compound	space group	system	theory	result
monoclinic HfO2	P21/c	C on O's site next to Sr on Hf's site	HSE06	net spin moment (charge +2) 0 μB; net spin moment (charge -1) 1 μB; net spin moment (charge -2) 0 μB; net spin moment (charge -3) 1 μB; net spin moment (charge -4) 0 μB
beta-Ga$_2$O$_3$	-	Cd atom occupying a Ga lattice site, lattice site 4i, frac. coords [0.34, 0, 0.19]	DD-RSH-CAM	zero phonon line (electron capture at charge 0) 3.56 eV; relaxation energy (electron capture at charge 0) 1.37 eV; mean phonon energy (electron capture at charge 0) 52 meV; lower bound on the Huang Rhys factor (electron capture at charge 0) 26.6; classical barrier to nonradiative capture (electron capture at charge 0) 0.88 eV; emission peak if radiative (electron capture at charge 0) 2.19 eV